Computed values

When the (Y_Al–Zn_Al) defect complex in α-Al₂O₃ (#167) (charge +1, spin 1, about C1 symmetry, nucleus: O with 2 Al at 1.89 to 1.91 Å, 1 Zn at 2.05 Å and 1 Y at 2.12 Å, 2.61 Å from the atom with the most spin) is calculated with PBEsol on HSE06 geometries (remark: the sign means little, as η is near 1), the C_Q(¹⁷O) is -3.08 MHz.